## Sm-type lithium, J ∥ [-12-10] on (10-11), single crystal, Fuchs-Sondheimer-type diffuse surfaces with p = 0
r2SCAN + a Boltzmann size-effect model results
ρ_film (5 nm, 295 K): 16.6 μΩ cm
ρ_film (10 nm, 295 K): 13.2 μΩ cm
ρ_film (20 nm, 295 K): 11.3 μΩ cm

## the reaction CH3NH2* → CH2NH2* + H* on Sc/Si-terminated ScSi(010) (axes c < a < b)
r2SCAN+rVV10//rev-vdW-DF2 results
remark: not checked against measurements; the program warned about an electronic state
ΔE_rxn (species adsorbed separately): 0.04 eV

## bare C54-TiSi2(001), O atom (in ClMoO2; bonded to Mo, and to Ti of the surface) of reacted MoO2Cl2 (split into ClMoO2 (on Si and Ti) and Cl (on Ti)), coverage 0.64 per nm²
r2SCAN+rVV10 results
remark: the thin slab distorts; the surface is metastable, as it has a lower form; other products may be lower
bond distance R(O–Mo): 1.85 angstrom
adsorbate–surface O–Ti bond length: 1.90 angstrom
height z (z = 0 at the top heavy atom of the adsorbate-free surface): 2.0 angstrom

## isolated neutral Ca–Ti atom pair, lowest-energy state found, zero impact parameter, as a function of c.m. collision energy
scalar-relativistic CCSD(T) results
remark: not checked against measurements; less sure, as one determinant describes the pair poorly
distance of closest approach at 3 eV: 1.951 angstrom

## unmodified (10-10) surface of B4-type (wurtzite) ZnO, reaction Zn(SCH3)2* + 2 H* (on O) → Zn vacancy holding 2 H + Zn(SCH3)2(g) at a top Zn atom (originally bonded to 3 O), 1.34 nm² surface cell
r2SCAN+rVV10 results
remark: not checked against measurements; a state may be metastable
energy change on desorption of the etch product: 3.65 eV

## α-quartz SiO2(0001) with 9.7 geminal silanols per nm², recoil ejection of O from the surface, O atom 1.51 Å below the topmost atom, with 2 O-Si bonds to the surface, 12.93 eV recoil along the outward surface normal, 1.44 nm² cell, 0 K, single trajectory
r2SCAN molecular dynamics results
normal kinetic energy of the O atom at 4.45 fs: 10.68 eV
normal kinetic energy of the O atom at 9.51 fs: 7.38 eV
normal kinetic energy of the O atom at 15.72 fs: 4.51 eV
normal kinetic energy of the O atom at 22.21 fs: 3.10 eV
normal kinetic energy of the O atom at 31.15 fs: 2.10 eV
normal kinetic energy of the O atom at 43.15 fs: 1.21 eV

## aqueous conversion of [Ru(NO3)2(H2O)4]⁺ (octahedral, doublet, ligand bound by 2 O) to [Ru(NO3)2(H2O)3]⁺ (octahedral, doublet, ligand bound by 3 O), balanced by liquid water; ligand, in any protonation state: nitrate
PBE0-D3(BJ)/SMD//B3LYP-D4 with no outer waters results
remark: not checked against measurements
standard ΔG at 25 °C: 21.5 kJ/mol

## single Pd atom adsorbed on clean TiN(100)
rev-vdW-DF2 results
remark: the same calculation in r2SCAN+rVV10 missed its lab check on barriers; the program warned about an electronic state
lowest hopping diffusion barrier: 0.228 eV

## Ru (ruthenium) [P63/mmc, No. 194], vacancy-mediated migration of Hf, on the Ru sublattice, in a pair with one Ru vacancy
optB86b-vdW on r2SCAN geometries results
remark: the same calculation in r2SCAN missed its lab check on differences between solutes
E_a for diffusion, equilibrium c_v: 4.79 eV
activation energy of diffusion at a fixed vacancy concentration: 1.86 eV

## clean (110) surface of RuAl, N atom (in C6H18N3Sn; bonded to 2 C and Sn, and to Al of the surface) of reacted Sn(NMe2)4 (split into C6H18N3Sn (on Al and Ru) and C2H6N (on Al and Ru)), adsorbed at a surface density of 1.00 × 10¹⁴ per cm²
r2SCAN ΔSCF on r2SCAN+rVV10 geometries results
remark: its lab check passed, but had no case like this; other products may be lower
N 1s core-electron binding energy (CEBE) from E_F on a scale anchored to one measured line: 397.98 eV

## Ruddlesden-Popper Sr3Zr2O7, (001) film at -2% biaxial strain, space group Cmc21, the ideal Ruddlesden-Popper cell's axes a ≤ b, single domain at 0 K and fixed strain
PBEsol results
remark: not checked against measurements
mean static dielectric constant ε_0: 27.9
static dielectric constant perpendicular to the film: 20.4
static dielectric constant along a: 31.6
zero-frequency dielectric constant for E ∥ b: 31.6
static permittivity ε_c: 20.4

## wurtzite AlN with Sc on 8.33% of the cation sites, (0001) film at -1% biaxial strain, one quasi-random Al44Sc4N48 cell, uniform polarization reversal through the layered hexagonal structure
r2SCAN+rVV10 results
volume per cation at the transition state: 18.72 Å^3
lattice parameter ratio c/a of the transition-state structure: 1.437
calculated band gap (at the transition state): 3.03 eV

## bare W(110), H2 adsorbed on a full inhibitor layer of butanal (bound by butanal → C4H7O* + ½ H2; 4.0 per nm²), 1.48 nm² cell, gas at 10 Pa
transition-state theory on rev-vdW-DF2//r2SCAN+rVV10 results
remark: r2SCAN+rVV10 missed its lab check on layers' densities and losses
log₁₀ of the equilibrium fractional surface coverage of the undissociated molecule at 250 °C, reactions excluded: -8.3

## aqueous half-reaction [MoO3F(H2O)2]⁻ + e⁻ ⇌ [MoOF(OH)4]²⁻
r2SCAN-D4/SMD//B3LYP-D4 with 12 explicit outer waters results
remark: the method's mean absolute error on like measurements is 0.30 V
standard reduction potential vs. SHE: -0.74 V

## V_O+2H complex in a-InGaZnO (In:Ga:Zn = 4:2:3), site-averaged value
HSE06 (relaxed in HSE06) + transition-state theory with r2SCAN prefactors results
remark: a learned potential made the glass; not checked against measurements; in r2SCAN it would probably ionise first at some sites; a larger cell would probably lower r2SCAN's barrier at some sites
log₁₀(k/s⁻¹), 2 M–H → M–H + hydroxyl via the lowest barrier, charge state 0, 100 °C: 0.9
log₁₀(k/s⁻¹), 2 M–H → M–H + hydroxyl via the lowest barrier, charge state 0, 250 °C: 4.3
log₁₀(k/s⁻¹), 2 M–H → M–H + hydroxyl via the lowest barrier, charge state 0, 400 °C: 6.3

## gas-phase dissociative electron attachment e⁻ + SiH2(OtBu) → SiH2 + OtBu⁻
PBE0-D3(BJ)//ωB97X-D3(BJ) results
remark: not checked against measurements
thermodynamic threshold energy at 0 K: 2.14 eV